With RPBE//rev-vdW-DF2, we obtain for an adlayer of atomic Pt on Si-terminated PtSi(011) (axes b < a < c) (in-plane cell area 1.58 nm²) (remark: not checked against measurements; the surface itself rearranges; at best metastable in rev-vdW-DF2; lies above a mixture of thinner and denser layers in rev-vdW-DF2; may be far too high, as forms that rebuild the surface were set aside) an average formation energy per adsorbate with respect to solid Pt, 13.3 adsorbates/nm² of -0.06 eV, an average formation energy per adsorbate with respect to solid Pt, 15.2 adsorbates/nm² of -0.07 eV and an average formation energy per adsorbate with respect to solid Pt, 15.8 adsorbates/nm² of -0.06 eV.
With optB88-vdW//r2SCAN+rVV10, we obtain for the reaction Ta(NMe2)5 → C10H29N5Ta* + H* (by C-H scission; Ta(NMe2)5 = pentakis(dimethylamido)tantalum) at a full inhibitor layer of acetic acid (bound by AcOH → C2H3O2* + ½ H2; 6.7 per nm²) on bare Cu(111) surface (A = 1.48 nm² per cell) (remark: not checked against measurements; a higher saddle may lie on the way; the inhibitors move aside, over an unknown barrier) an energy of the transition state with respect to the separated reactants of 2.12 eV, an activation barrier relative to the adsorbed state of 2.90 eV and a transition-state destabilization by the inhibitor (positive if raised), inhibited minus uninhibited surface at their respective best sites of 2.71 eV.
Calculations on the surface reaction Al(N(CH₃)₂)2Cl(ads) → Al(N(CH₃)₂)2(ads) + Cl(ads) on NiAl(110) with mixed Al/Ni termination with rev-vdW-DF2 (remark: this method puts whole depositions too far uphill) yield an energy change of the surface reaction, each species adsorbed on its own of 0.74 eV.
With r2SCAN+rVV10, we obtain for a bilayer of WSSe (Se-W-S from the bottom) on MoSSe (S-Mo-Se from the bottom) in AbA BcB stacking (anion positions in capital letters, lowest plane first, strained to remove the lattice mismatch) (remark: not checked against measurements) an interlayer spacing d (between the facing atomic planes) of 3.327 Å, an out-of-plane potential difference (top minus bottom, in vacuum) of 19.6 mV, a rigid-layer shear (C) mode frequency of 15.6 1/cm, an ω_LBM (rigid layers) of 28.4 1/cm and an interlayer electron transfer (bottom to top) of 0.14 ×10¹² cm⁻².
With HISS, we obtain for interstitial H near the interface of orthorhombic Hf0.5Zr0.5O2(100) on amorphous SiO2 (2.8 Å into the amorphous SiO2 from interface 2, bonded to 1 O at charge +1, bonded to 1 Si + 1 Zr at charge -1, Fermi level at the VBM of orthorhombic Hf0.5Zr0.5O2, against H2 molecules) (remark: one site in one model; its depth differs with its charge; not checked against measurements) a defect formation energy E_f for q = +1 of -3.44 eV and a defect formation energy E_f for q = -1 of 5.28 eV.
Calculations on the reaction NH2* + H* → NH3(g) (recombinative desorption) at an adatom and the nearest rest atom (N-H and Ga-NH2) on otherwise H-covered GaN(0001)-2×2 with N adatoms (1.05 nm² cell) with HSE06-D3(BJ)//r2SCAN+rVV10 (remark: not checked against measurements) yield a reaction energy including product desorption of 3.23 eV, a surface reaction energy excluding product desorption of 1.68 eV and an energy needed to release the adsorbed product into the gas phase of 1.55 eV.
Calculations on gaseous AlH2(NEtMe) (name: (ethylmethylamido)dihydridoaluminium) with PBE0-D3(BJ)//ωB97X-D3(BJ) (remark: not checked against measurements; the ion is at best metastable) yield an adiabatic electron affinity of 0.08 eV and a negative-ion vertical detachment energy of 0.68 eV.
Calculations on H atom transfer from adsorbed SiHCH₃ to the Si-terminated CoSi₂(111) surface, leaving SiCH₃* with harmonic transition-state theory on r2SCAN+rVV10//rev-vdW-DF2 (remark: the same calculation in rev-vdW-DF2 missed its lab check on barriers; the barrier may be too low, as DFT didn't follow the whole path) yield a log10(kf/s⁻¹) at 200 °C of 4.4, a log10(kf/s⁻¹) at 300 °C of 5.8, a log10(kf/s⁻¹) at 400 °C of 6.9 and a log10 of the reverse rate constant in s⁻¹ at 300 °C, per site at unit coverages of 1.4.
With HSE06 on r2SCAN+rVV10 geometries, we obtain for tetragonal (P42/nmc) ZrO2 with La on 6.25% of the cation sites, Ce on 3.12% of the cation sites and compensating vacancies on 1.56% of the O sites (stress-free, one quasi-random Zr29La2CeO63 cell) (remark: not checked against measurements) a calculated band gap (counting any defect levels) of 3.98 eV.
With LAK on r2SCAN geometries, we obtain for an O atom (bonded to 1 In, 1 Ga and 2 Zn; 3.19 Å from the defect) at an O vacancy (charge 0; the missing O was bonded to 1 In and 3 Zn; nearest metals Zn at 1.5 Å, Zn at 1.7 Å, Zn at 1.8 Å, In at 2.3 Å and Zn at 3.3 Å) in amorphous In-Ga-Zn oxide (In:Ga:Zn = 1:1:4) (remark: such values missed their lab check; a learned potential made the glass) a ¹⁷O NMR quadrupolar coupling parameter C_Q of 3.91 MHz.
With PBE0-D3(BJ)//ωB97X-D3(BJ), we obtain for fragmentation of the vapor-phase pyridine complex GaF₃(C5H5N) on electron capture into F⁻ and GaF₂(C5H5N) (py: pyridine) (remark: not checked against measurements) a thermochemical threshold at 0 K of 2.27 eV.
Calculations on the gas-phase dissociative ionization e⁻ + MoClBr2 → MoBr2 + Cl⁺ + 2 e⁻ with ωB97M-V//ωB97X-D3(BJ) (remark: not checked against measurements) yield a thermochemical threshold at 0 K of 16.87 eV.